Simulation summary

WS<sub>2</sub> (P6<sub>3</sub>/mmc), freestanding sheet, 5 layers by LDA → cleavage energy 0.20 J/m²
Cu<sub>2</sub>SO<sub>4</sub> (Fddd), freestanding sheet, 1 layer by vdW-DF2 → cleavage energy 0.65 J/m²